First-principles data

Crystal & System & Functional & Remark & Result \\
\hline
transition state of the gas-phase abstraction Ir(EtCp)(cod) + CH3 → Ir(cyclo[C(CH2CH2)CHCHCHCH])(cod) + CH4 & doublet path; cod: 1,5-cyclooctadiene & ωB97X-D3(BJ) & - & length of the breaking C–H bond 1.33 Å; Mayer bond order of the breaking C–H bond 0.53; distance between the C and H atoms of the bond being made 1.37 Å; Mayer's bond order for the nascent carbon-hydrogen bond 0.54 \\
gaseous CHFClBr⁻ & doublet, in loosely held pieces, anion of: bromochlorofluoromethane & ωB97X-D3(BJ) & - & C–H separation 1.100 Å; C–F separation 1.343 Å; C–Cl separation 1.721 Å; C–Br separation 3.540 Å \\
gas-phase oxidative addition of CH4 to Ni(CO)3 to form NiH(CH3)(CO)3 & - & ωB97X-D3(BJ) & a species has a lower, rearranged form; the path may end in a higher isomer of the product & r_C–H (broken bond, product geometry) 3.49 Å; Mayer bond index for the cleaved C-H bond in the product 0.11; length of the new nickel–carbon bond in the reaction product 2.00 Å; BO_Mayer(Ni–C) of the new bond in the product 0.82; length of the new nickel–hydrogen bond in the reaction product 1.48 Å; BO_Mayer(Ni–H) of the new bond in the product 0.69 \\
gas-phase reaction SiCl(CH3)3 + Si(O)(OSiH3)3 → SiCl(CH2)(CH3)2 + Si(OH)(OSiH3)3 & second reactant: a molecular model of a non-bridging oxygen, which is an Si-O radical; surface modeled: silica & ωB97X-D3(BJ) & - & R_C–H (reacting bond in reactant 1) 1.10 Å; Mayer bond order (MBO) of the reactive C–H bond in the first reactant 0.93; Hirshfeld charge of the reaction-site C atom in the first reactant -0.24 e \\
gas-phase abstraction Rh(Me-amd)(CO)2 + OH → Rh(CH3NC(CH3)NCH2)(CO)2 + H2O & Me-amd: N,N'-dimethylacetamidinate & ωB97X-D3(BJ) & - & R_C–H (reacting bond in reactant 1) 1.10 Å; Mayer bond order (MBO) of the reactive C–H bond in the first reactant 0.96; Hirshfeld atomic charge on rhodium in reactant 1 0.22 e; Hirshfeld charge of the reaction-site C atom in the first reactant -0.07 e \\
the reactant complex of the gas-phase abstraction Al(CH3CH(CH3)O)(CH3)2 + CH3 → Al(CH3CH(CH2)O)(CH3)2 + CH4 & doublet & ωB97X-D3(BJ) & - & C-H bond length (bond that breaks during the reaction) 1.10 Å; MBO of the C–H bond that breaks in the reaction 0.97; C-H internuclear distance for the bond formed in going from reactants to products 3.76 Å; bond order (Mayer) of the C–H bond formed on going from reactants to products 0.00 \\
reactant complex of the gas-phase abstraction Rh(acac)3 + OH → Rh(CH3C(O)CHC(CH2)O)(acac)2 + H2O & doublet; acac: acetylacetonate & ωB97X-D3(BJ) & - & C-H bond length (bond that breaks during the reaction) 1.10 Å; MBO of the C–H bond that breaks in the reaction 0.94; O-H internuclear distance for the bond formed in going from reactants to products 3.00 Å; bond order (Mayer) of the O–H bond formed on going from reactants to products 0.00 \\
gaseous CH3I⁺ & doublet, cation of: iodomethane & ωB97X-D3(BJ) & - & C–H interatomic distance (central atom to ligand) 1.087 Å; C–I separation 2.114 Å; smallest angle subtended at carbon by two bonded hydrogen atoms 111 deg; maximum H-C-H angle 115 deg; θ_min(H–C–I) 104 deg; largest angle subtended at C by H and I 107 deg \\
reactant complex of the gas-phase abstraction Ru(PhEt)(chd) + H → Ru(cyclo[C(CHCH3)CHCHCHCHCH])(chd) + H2 & doublet; PhEt: ethylbenzene, chd: 1,3-cyclohexadiene & ωB97X-D3(BJ) & - & C-H bond length (bond that breaks during the reaction) 1.10 Å; MBO of the C–H bond that breaks in the reaction 0.94; interatomic distance for the H-H bond made in the reaction 3.04 Å; Mayer bond index for the H-H bond formed by the reaction 0.00 \\
gaseous CH3CN & - & PBE0-D3(BJ) & - & d_C-H 1.09 Å; C-C distance 1.45 Å; d_C-N 1.15 Å \\